## Tl₃Sr₂BaS₃Cl₃ (Cm), (001) biaxial strain, ε = +1%
GGA-PBEsol results
calculated bandgap: 2.48 eV

## Ni₂PtCo (P4/mmm)
r²SCAN results
calculated density: 12.84 g cm⁻³
average nearest-neighbor distance: 2.562 Å
a-axis length: 3.623 Å
c-axis length: 3.659 Å
mean Co-site bond distance (CN = 12): 2.571 Å

## InSeI (C2/m)
SevenNet-l3i5+D3(BJ) (machine-learned potential) results
remark: doubtful: it relaxed to a cell whose proportions differ from the given one's by over 8%
enthalpy of formation: -0.65 eV per atom

## Ga₃RuAl₂ (R3̄m)
GGA-PBEsol results
c-axis resistivity scaling figure of merit (ρ0λ): 17.66 10⁻¹⁶ Ω m²

## Cu₂TlKBr₄ (I222)
r²SCAN results
atomic volume: 30.6 Å³/atom

## beta1-Cu3Al (Fm-3m), -1% uniaxial strain along [001]
mBEEF results
remark: doubtful: the k-mesh, or the interpolation on it, may be too coarse
energy difference ΔE with respect to the unstrained lattice: 0.127 meV/atom
uniaxial stress (tension positive): 0.003 GPa

## Ga6P5Sb (P3m1)
GGA-PBEsol results
Hill shear modulus: 42.13 GPa
polycrystalline Young's modulus (Hill): 106.5 GPa
elastic constant C11: 131.9 GPa
elastic constant C12: 49.99 GPa
elastic constant C13: 37.92 GPa
elastic constant C33: 163.6 GPa

## MgYAgAu (I4/mmm)
PET-OMAD-S (machine-learned potential) results
bulk modulus B: 74 GPa